Computed values

| Formula | Symmetry | Theory | Result |
|---|---|---|---|
| tetragonal HgNaRb2F6 | I4/m | r2SCAN | energy above hull (E_hull) 0.0 meV/atom; cohesion energy 3.18 eV per atom; mass per unit volume 5.00 g/cm3; formation enthalpy with spin-orbit coupling -2.358 eV per atom |
| monoclinic Sc2Ag5Cl12 | C2/m | r2SCAN+rVV10 | electron occupation of the 4d subshell per silver atom 9.8; Ag 4d-band center vs. EF (occupied states) -2.63 eV; electron occupation of the 3d subshell per scandium atom 1.5; electron occupation of the 3p subshell per chlorine atom 5.5; Cl 3p-band center vs. EF (occupied states) -3.32 eV |